| Compound | Space group | Case | Functional | Remark | Result |
|---|---|---|---|---|---|
| trigonal CoCu2Al3(11-20) surface | P3m1 | film thickness 4.1 Å | r2SCAN | doubtful | magnetization M 0.28 Bohr magnetons per atom |
| tetragonal Ba2SeTe(110) surface | P4/mmm | film thickness 10.1 Å | optB86b-vdW | doubtful: it includes the strain energy of another functional's geometry | specific surface energy 0.40 J m⁻² |
| orthorhombic BaRu2Ge2(010) surface | Fddd | film thickness 15.7 Å | PBEsol | - | WF 3.92 eV |
| Ba2Pt3 | C2/c | neutral Pt vacancy (site 2 of 2), 30-atom cell, Ba-rich | r2SCAN | - | defect formation energy 0.40 eV |